Simulation summary

compound & system & method & remark & IR band strength lost per cell, taken as that of one line with the same peak amplitude [km/mol] \\
\hline
hydroxylated α-cristobalite SiO$_2$(101) (single silanols, 4.9 OH/nm²) & loss peak (mostly the antisymmetric deformation of CH3 bonded to C) in the infrared difference spectrum (after less before, reacting groups only, field normal to the surface, 20 cm-1 line width) of the step O-Ru(EtCp)* + N2H4 → O-Ru(NHNH2)* + EtCpH (earlier: Ru(EtCp)(dmpd) binds at O-H and loses dmpd as Hdmpd; dmpd = 2,4-dimethylpentadienyl), cell covering 1.6 square nanometres & r2SCAN+rVV10 & not checked against measurements; the product may have lower forms & 5.6 \\
pristine Ru(0001) slab & loss peak (mostly the symmetric stretch of H bonded to Ru and Si) in the infrared difference spectrum (after less before, reacting groups only, field normal to the surface, 20 cm-1 line width) of the step Cl* + SiH3* → SiH3Cl (earlier: SiH3Cl dissociates at its bond to Cl), cell covering 1.0 square nanometres & r2SCAN+rVV10 & not checked against measurements; the product may have lower forms & 8.7 \\
InGaZnO$_4$ (amorphous, surface OH: 6.9 nm⁻²) & loss peak (mostly the O-H stretch of hydrogen-bonded OH bonded to In and Zr) in the infrared difference spectrum (after less before, reacting groups only, field normal to the surface, 20 cm-1 line width) of the step O-ZrCl3* + H2O → O-ZrCl2(OH)* + HCl (earlier: ZrCl4 binds at O-H and loses Cl as HCl), cell covering 1.2 square nanometres & r2SCAN+rVV10 & not checked against measurements; one small patch, and a learned potential made the glass; other bonds also changed, which the equation doesn't show; the product may have lower forms & 450 \\
hydroxylated m-HfO$_2$($\bar{1}$11) with 2.3 terminal and 2.3 bridging OH groups per nm² & loss peak (mostly the O-H stretch of OH bonded to Hf) in the infrared difference spectrum (after less before, reacting groups only, field normal to the surface, 20 cm-1 line width) of the step O-H* + Ru(EtCp)(dmpd) → O-Ru(EtCp)* + Hdmpd (dmpd = 2,4-dimethylpentadienyl), cell covering 1.3 square nanometres & r2SCAN+rVV10 & not checked against measurements; the product may have lower forms & 13 \\
Si(100)-(2×1) with coadsorbed NH$_2$ and H (one pair per dimer, all NH$_2$ along one edge of the dimer row) & loss peak (mostly the scissor of NH2 bonded to Si) in the infrared difference spectrum (after less before, reacting groups only, field normal to the surface, 20 cm-1 line width) of the step N-H* + MoO2Cl2 → N-MoO2Cl* + HCl, cell covering 1.2 square nanometres & r2SCAN+rVV10 & not checked against measurements; the product may have lower forms & 18 \\
H-covered GaN(0001) & loss peak (mostly the Ga-H stretch of GaH bonded to three N) in the infrared difference spectrum (after less before, reacting groups only, field normal to the surface, 20 cm-1 line width) of the step H* + H* → H2(g) (at two neighbouring top atoms (Ga-H and Ga-H); with H on three top atoms in four), 1.0 nm² cell & r2SCAN+rVV10 & not checked against measurements; the product may have lower forms & 58 \\
stepped 4H-SiC(0001) (bilayer steps, H-covered) & loss peak (mostly the Si-H stretch of SiH bonded to three C) in the infrared difference spectrum (after less before, reacting groups only, field normal to the surface, 20 cm-1 line width) of the step H* + H* → H2(g) (at an atom of a step's edge and the lower terrace's nearest (C-H and Si-H); with very narrow terraces), cell covering 2.6 square nanometres & r2SCAN+rVV10 & not checked against measurements; the product may have lower forms & 12 \\